Computed values

| Formula | Case | Theory | Remark | Result |
|---|---|---|---|---|
| the gas-phase reaction InH2I → InHI + H | - | ωB97M(2)//PBE0-D3(BJ) | not checked against measurements | BDE_298 287.0 kJ mol⁻¹ |
| SiO2 (amorphous, 4.1 surface OH per nm²) | C atom (in a molecule with no bond to the surface; bonded to 2 H and 2 C; one of 2 alike) of intact adsorbed (benzene)(1,3-cyclohexadiene)ruthenium, areal coverage of 0.69 per square nanometer | r2SCAN ΔSCF on r2SCAN+rVV10 geometries | not checked against measurements; one small patch, and a learned potential made the glass; the surface is metastable, as it has a lower form | core-level C 1s binding-energy shift (relative to C bonded to 2 H and 2 C in gaseous Ru(C6H6)(chd)) 0.01 eV; initial-state part of the C 1s shift (relative to C bonded to 2 H and 2 C in gaseous Ru(C6H6)(chd)) 0.58 eV; final-state (screening) part of the C 1s shift (relative to C bonded to 2 H and 2 C in gaseous Ru(C6H6)(chd)) -0.57 eV |